DFT results

Formula & Symmetry & Theory & Result \\
\hline
C$_{16}$H$_{14}$N$_{2}$O$_{3}$S$_{2}$ & P$\bar{1}$, no. 2 & r2SCAN+rVV10 & occupation n_2p per C atom 2.8; DOS-weighted average of E − E$_{VBM}$ over occupied C 2p states -5.10 eV; occupation n_1s per H atom 0.7; DOS-weighted average of E − E$_{VBM}$ over occupied H 1s states -5.68 eV; occupation n_2p per O atom 4.5; DOS-weighted average of E − E$_{VBM}$ over occupied O 2p states -4.64 eV \\
NbCoGe & Pnma & DFT (r2SCAN) & occupation n_4d per Nb atom 4.3; occupied Nb 4d band centre relative to E$_{F}$ -2.74 eV; occupation n_3d per Co atom 7.9; occupied Co 3d band centre relative to E$_{F}$ -1.98 eV; occupation n_4s per Ge atom 1.3; occupied Ge 4s band centre relative to E$_{F}$ -9.95 eV \\
Ni$_{3}$Sc$_{4}$Si & Pmm2, no. 25 & DFT (r2SCAN) & occupation n_3d per Sc atom 1.9; occupied Sc 3d band centre relative to E$_{F}$ -1.92 eV; occupation n_3d per Ni atom 8.9; occupied Ni 3d band centre relative to E$_{F}$ -2.07 eV; occupation n_3p per Si atom 3.3; occupied Si 3p band centre relative to E$_{F}$ -2.87 eV \\
AgCu$_{4}$La & F$\bar{4}$3m, no. 216 & DFT (r2SCAN) & occupation n_4d per Ag atom 9.7; occupied Ag 4d band centre relative to E$_{F}$ -5.00 eV \\
C14H15AlBCl4NO2 & P-1 & r2SCAN+rVV10 & occupation n_2p per B atom 1.3; DOS-weighted average of E − E$_{VBM}$ over occupied B 2p states -5.50 eV; occupation n_2p per C atom 2.8; DOS-weighted average of E − E$_{VBM}$ over occupied C 2p states -4.92 eV; occupation n_2p per O atom 4.6; DOS-weighted average of E − E$_{VBM}$ over occupied O 2p states -5.31 eV \\
AuAg$_{3}$La$_{4}$ & Pm, no. 6 & DFT (r2SCAN) & occupation n_5d per La atom 2.3; occupied La 5d band centre relative to E$_{F}$ -1.72 eV; occupation n_4f per La atom 0.1; occupied La 4f band centre relative to E$_{F}$ -1.86 eV; occupation n_4d per Ag atom 9.7; occupied Ag 4d band centre relative to E$_{F}$ -5.30 eV \\
Bi$_{5}$Ba$_{8}$F & I$\bar{4}$, no. 82 & r2SCAN+rVV10 & occupation n_5p per Ba atom 6.0; DOS-weighted average of E − E$_{VBM}$ over occupied Ba 5p states -13.82 eV; occupation n_6s per Bi atom 1.8; DOS-weighted average of E − E$_{VBM}$ over occupied Bi 6s states -9.55 eV; occupation n_6p per Bi atom 4.8; DOS-weighted average of E − E$_{VBM}$ over occupied Bi 6p states -1.06 eV \\
C14H20Br2O2 & P21/c & r2SCAN+rVV10 & occupation n_2p per C atom 2.9; DOS-weighted average of E − E$_{VBM}$ over occupied C 2p states -5.20 eV; occupation n_1s per H atom 0.7; DOS-weighted average of E − E$_{VBM}$ over occupied H 1s states -5.38 eV; occupation n_2p per O atom 4.3; DOS-weighted average of E − E$_{VBM}$ over occupied O 2p states -5.09 eV \\
scandium sesquiselenide & R$\bar{3}$, no. 148 & DFT (r2SCAN) & occupation n_3d per Sc atom 1.6; occupation n_4p per Se atom 4.7; DOS-weighted average of E − E$_{VBM}$ over occupied Se 4p states -2.30 eV \\
zinc aluminum telluride & I$\bar{4}$, no. 82 & r2SCAN+rVV10 & occupation n_3d per Zn atom 10; DOS-weighted average of E − E$_{VBM}$ over occupied Zn 3d states -6.76 eV; occupation n_3p per Al atom 1.8; occupation n_5s per Te atom 1.7; DOS-weighted average of E − E$_{VBM}$ over occupied Te 5s states -10.84 eV; occupation n_5p per Te atom 4.5 \\
AcCaTlCl$_{6}$ & P$\bar{3}$1c, no. 163 & r2SCAN+rVV10 & occupation n_6s per Tl atom 2.0; DOS-weighted average of E − E$_{VBM}$ over occupied Tl 6s states -2.70 eV; occupation n_6p per Tl atom 0.7; occupation n_6d per Ac atom 1.5; occupation n_5f per Ac atom 0.4; DOS-weighted average of E − E$_{VBM}$ over occupied Ac 5f states -1.64 eV \\
PtIr$_{6}$Rh & P4/mmm, no. 123 & DFT (r2SCAN) & occupation n_4d per Rh atom 8.1; occupied Rh 4d band centre relative to E$_{F}$ -3.72 eV; occupation n_5d per Ir atom 7.8; occupied Ir 5d band centre relative to E$_{F}$ -3.77 eV; occupation n_5d per Pt atom 8.8; occupied Pt 5d band centre relative to E$_{F}$ -4.60 eV \\